## Ta5Al3C (P-31m, #162), Zn dopant on an Al site, 1 in 18
HISS results
density of states within about 0.4 eV of the Fermi level: 0.271 states/eV per atom

## Sn2GeSi (P63mc)
DFT-LDA results
density of states within about 0.4 eV of the Fermi level: 0.227 states/eV per atom

## BaCu6As2 (P4/mmm, #123)
optB88-vdW results
density of states within about 0.4 eV of the Fermi level: 0.294 states/eV per atom

## BaRh6Ge4 (P-6m2, #187), neutral vacancy on the Ge sublattice (9-fold site), 33-atom cell
SOGGA results
density of states within about 0.4 eV of the Fermi level: 0.689 states/eV per atom

## Cu2HgSnSe2Te2 (C2), S substituting for Se, 1 in 8
DFT (PBEsol) results
density of states within about 0.4 eV of the Fermi level: 0.157 states/eV per atom

## Y3ScIr4 (P4/mmm, #123)
DFT (PBEsol) results
density of states within about 0.4 eV of the Fermi level: 0.393 states/eV per atom

## Mg3TaIr4 (P4/mmm, #123), Pt dopant on an Ir site, 1 in 16
r2SCAN meta-GGA results
density of states within about 0.4 eV of the Fermi level: 0.213 states/eV per atom

## Y3Co3In (Cmcm), neutral Co-on-In antisite, 42-atom cell
r2SCAN meta-GGA results
density of states within about 0.4 eV of the Fermi level: 0.810 states/eV per atom
spin polarisation near the Fermi level: -25.44 %
net spin moment of the cell: 16.57 μB
largest spin moment on one atom: 1.828 μB

## V6NiP (P3, #143)
DFT (PBEsol) results
density of states within about 0.4 eV of the Fermi level: 1.103 states/eV per atom

## Mg5YPt (Cmcm, #63)
r2SCAN meta-GGA results
density of states within about 0.4 eV of the Fermi level: 0.449 states/eV per atom

## La2Ir2Cu (C2/m, #12)
mTASK results
density of states within about 0.4 eV of the Fermi level: 0.489 states/eV per atom

## Y4Au3Al (Pmm2, #25), Cu dopant on an Au site (site 1 of 3), 1 in 12
HISS results
density of states within about 0.4 eV of the Fermi level: 0.593 states/eV per atom

## GeSi3C3Sn (P1), neutral Sn interstitial, 32-atom cell
optB86b-vdW results
density of states within about 0.4 eV of the Fermi level: 0.150 states/eV per atom

## Sc2Co6B (Fm-3m), neutral Sc vacancy, 36-atom cell
HSE06 hybrid DFT results
density of states within about 0.4 eV of the Fermi level: 0.251 states/eV per atom
spin polarisation near the Fermi level: -56.45 %
net spin moment of the cell: 31.56 μB
largest spin moment on one atom: 1.732 μB

## CoAgCu5 (P1, #1), Fe dopant on a Cu site (next to 1 Ag, 1 Co and 10 Cu), 1 in 20
r2SCAN meta-GGA results
density of states within about 0.4 eV of the Fermi level: 0.400 states/eV per atom
spin polarisation near the Fermi level: -12.06 %
net spin moment of the cell: 3.127 μB
largest spin moment on one atom: 3.116 μB

## Cr2Ta2C3 (P-1), Zr substituting for Ta, 1 in 10
v2-sregTM results
density of states within about 0.4 eV of the Fermi level: 0.496 states/eV per atom